1. Zn4Cd2Mg2Te5Se3 in Pm, no. 6: HSE crystallographic density Dx 5.007 g/cm³, average nearest-neighbor distance 2.594 Å, cell length a 7.530 Å, b lattice parameter 4.355 Å, unit-cell parameter c 14.48 Å, angle between the a and c axes of the conventional cell 100.1 degrees
2. Mo3SnZr2Se12 in P312, no. 149: rev-vdW-DF2 crystallographic density Dx 6.252 g/cm³, average nearest-neighbor distance 2.601 Å, cell length a 6.247 Å, unit-cell parameter c 12.08 Å, average bond length from Sn to its 6 closest atoms 2.724 Å, average bond length from Mo to its 6 closest atoms 2.588 Å
3. Re8W4TiTa in Amm2, no. 38: r²SCAN crystallographic density Dx 18.88 g/cm³, average nearest-neighbor distance 2.679 Å, cell length a 4.413 Å, b lattice parameter 4.413 Å, unit-cell parameter c 22.16 Å, average bond length from Ti to its 8 closest atoms 2.734 Å
4. Ir6VSc in P4/mmm, no. 123: r²SCAN crystallographic density Dx 17.87 g/cm³, average nearest-neighbor distance 2.681 Å, average bond length from V to its 12 closest atoms 2.702 Å, average bond length from Sc to its 12 closest atoms 2.774 Å
5. Sc2SiGeO7 in P21, no. 4: r²SCAN crystallographic density Dx 3.829 g/cm³, average nearest-neighbor distance 1.749 Å, cell length a 4.812 Å, b lattice parameter 10.29 Å, unit-cell parameter c 5.335 Å, angle between the a and c axes of the conventional cell 96.48 degrees
6. NiPd3Si3Ge in Pm, no. 6: r²SCAN crystallographic density Dx 7.689 g/cm³, average nearest-neighbor distance 2.388 Å, cell length a 5.530 Å, b lattice parameter 3.447 Å, unit-cell parameter c 6.059 Å, angle between the a and c axes of the conventional cell 90.04 degrees
7. Ru3FeSc2C2P2 in Cm, no. 8: r²SCAN crystallographic density Dx 6.708 g/cm³, average nearest-neighbor distance 2.036 Å, cell length a 10.97 Å, b lattice parameter 3.568 Å, unit-cell parameter c 6.767 Å, angle between the a and c axes of the conventional cell 90.63 degrees
8. SnPb2SrO in P4/mmm, no. 123: r²SCAN crystallographic density Dx 8.205 g/cm³, average nearest-neighbor distance 2.720 Å, cell length a 5.109 Å, unit-cell parameter c 4.936 Å, average bond length from Sr to its 2 closest atoms 2.468 Å, average bond length from Pb to its 2 closest atoms 2.555 Å
9. CuAg3Zn2Si2S8 in P1: HSE crystallographic density Dx 4.238 g/cm³, average nearest-neighbor distance 2.241 Å, cell length a 6.382 Å, b lattice parameter 6.895 Å, unit-cell parameter c 7.397 Å, average bond length from Cu to its 4 closest atoms 2.374 Å
10. NbZr5B5 in C2/m, no. 12: r²SCAN crystallographic density Dx 5.932 g/cm³, average nearest-neighbor distance 2.377 Å, cell length a 10.88 Å, b lattice parameter 4.828 Å, unit-cell parameter c 6.759 Å, angle between the a and c axes of the conventional cell 108.0 degrees
11. W4Mo4CoNi in P1: r²SCAN crystallographic density Dx 13.69 g/cm³, average nearest-neighbor distance 2.649 Å, cell length a 5.121 Å, b lattice parameter 5.122 Å, unit-cell parameter c 6.317 Å, average bond length from Co to its 14 closest atoms 2.864 Å
12. RbK2Cs3S6 in Imm2, no. 44: r²SCAN crystallographic density Dx 2.652 g/cm³, average nearest-neighbor distance 2.728 Å, cell length a 7.245 Å, b lattice parameter 14.98 Å, unit-cell parameter c 8.708 Å, average bond length from Rb to its 6 closest atoms 3.442 Å